Calculated properties

r²SCAN gives a (310) slab of LiCaB9 (C2/m) a surface energy of 1.86 J/m².
r²SCAN predicts that a (112) slab of SrAgAlGe2 (I-4m2) has a surface energy of 0.61 J/m².